r²SCAN+rVV10 predicts that BaCoN (P4/mmm) has a largest atomic moment of 1.37 μB, a magnetisation of 0.00 T, a size of the spin polarisation at Fermi level of 0.0 % and a lead of parallel spins over the best other order of -304.3 meV per magnetic atom.